| compound | case | functional | remark | hole optical effective mass [m_0] | Drude plasma frequency [eV] |
|---|---|---|---|---|---|
| SiGe:Al (F-43m, [Al] = 1.5×10²¹ cm⁻³, 6.25% of the Si sublattice) | long-range-ordered alloy, regularly spaced neutral dopants, constrained to the pristine r2SCAN cell, no SO coupling | HSE06 on r2SCAN geometries | this method missed its lab check | 0.351 | 2.40 |